Simulation summary

Co3CuAl4 in P2/m, (110) face, 11.5 Å film by r²SCAN+rVV10 -> specific surface energy 2.2 J m-2
K2Na2HgAs2 in R-3m, (11-20) surface, 10.6 Å film by BLYP -> EA 1.8 eV
La2Cu3Al in P63/mmc, (10-10) face, 14.4 Å film by vdW-DF3-opt1 -> E_vac − EF 2.6 eV
α-WP2, Sn substituting for W, 1 in 12 by r²SCAN+SOC (remark: doubtful: it includes the strain energy of another functional's geometry) -> substitution energy E_sub 4.1 eV
Ni2GaO4 in I41/amd by DFT-r2SCAN -> a-axis length 5.795 Å, c lattice constant 8.182 Å
MgZnSi2P4 in I-4 by DFT-HSE06 -> hole effective mass (harmonic mean over directions) 0.333 m0
BaRhO6I in P312, (11-20) face, 7.9 Å film by DFT (LDA) -> EA 4.7 eV
CaZrP in P4/nmm, (100) face, 18.5 Å film by DFT-r2SCAN -> density of states within about 0.2 eV of the Fermi energy 0.492 states/eV per atom